According to r2SCAN, SiC4H12 (I-43m) has a crystallographic density Dx of 0.76 g/cm^3 and a cohesive energy of the solid of 3.94 eV atom⁻¹.

At the LDA level, Au4IrPd11Sb6Sn10 (P-3m1) shows a crystallographic density Dx of 10.59 g/cm^3, a decomposition energy (negative if stable) of 29 meV/atom and a N(EF) of 0.42 per eV per atom.

According to r2SCAN+rVV10, KNbTe2 (Cm) has a crystallographic density Dx of 5.54 g/cm^3, a decomposition energy (negative if stable) of 53 meV/atom and a cohesive energy of the solid of 3.95 eV atom⁻¹.

According to r2SCAN, Fe9GaGe2 (P63/mmc) has a crystallographic density Dx of 8.11 g/cm^3, a decomposition energy (negative if stable) of 36 meV/atom, a cohesive energy of the solid of 4.44 eV atom⁻¹ and a N(EF) of 0.50 per eV per atom.

At the r2SCAN level, LaCeN3 (Cmcm) shows a crystallographic density Dx of 7.01 g/cm^3, a decomposition energy (negative if stable) of -20 meV/atom, a cohesive energy of the solid of 5.84 eV atom⁻¹ and a N(EF) of 0.18 per eV per atom.

According to r2SCAN+rVV10, SSb2Te2 (R-3m) has a crystallographic density Dx of 5.86 g/cm^3, a decomposition energy (negative if stable) of 5 meV/atom and a cohesive energy of the solid of 2.90 eV atom⁻¹.

At the r2SCAN level, CuO8ScW2 (C2/c) shows a crystallographic density Dx of 7.35 g/cm^3, a decomposition energy (negative if stable) of 1 meV/atom and a cohesive energy of the solid of 6.31 eV atom⁻¹.

At the r2SCAN level, CaHf7S12 (C2/m) shows a crystallographic density Dx of 6.49 g/cm^3, a decomposition energy (negative if stable) of 24 meV/atom, a cohesive energy of the solid of 5.93 eV atom⁻¹ and a N(EF) of 0.32 per eV per atom.

According to r2SCAN, CsRh28Te4 (P4/mmm) has a crystallographic density Dx of 9.72 g/cm^3, a decomposition energy (negative if stable) of 26 meV/atom, a cohesive energy of the solid of 5.03 eV atom⁻¹ and a N(EF) of 1.01 per eV per atom.

In experiments on SiTe2 (phase not stated), the density is 4.39 g/cm³. According to r2SCAN, SiTe2 (I-43m) has a crystallographic density Dx of 1.80 g/cm^3, a decomposition energy (negative if stable) of 40 meV/atom and a cohesive energy of the solid of 3.13 eV atom⁻¹.

At the r2SCAN+rVV10 level, RbSiF5 (P21) shows a crystallographic density Dx of 3.57 g/cm^3 and a cohesive energy of the solid of 4.88 eV atom⁻¹.

At the r2SCAN+rVV10 level, O4Sn3 (Pbcn) shows a crystallographic density Dx of 6.23 g/cm^3, a decomposition energy (negative if stable) of 31 meV/atom and a cohesive energy of the solid of 4.76 eV atom⁻¹.

At the r2SCAN level, RbZn2VMoO8 (C2/c) shows a crystallographic density Dx of 3.44 g/cm^3, a decomposition energy (negative if stable) of 25 meV/atom and a cohesive energy of the solid of 4.96 eV atom⁻¹.

At the r2SCAN level, As5Sc6Te (C2/m) shows a crystallographic density Dx of 5.02 g/cm^3, a decomposition energy (negative if stable) of 14 meV/atom, a cohesive energy of the solid of 4.97 eV atom⁻¹ and a N(EF) of 0.20 per eV per atom.

At the r2SCAN+U level, Cr2O5Ti (P-1) shows a crystallographic density Dx of 4.71 g/cm^3 and a decomposition energy (negative if stable) of 9 meV/atom.

According to r2SCAN, Pt27Cu5 (I4/mmm) has a crystallographic density Dx of 19.63 g/cm^3, a decomposition energy (negative if stable) of -1 meV/atom, a cohesive energy of the solid of 5.50 eV atom⁻¹ and a N(EF) of 1.06 per eV per atom.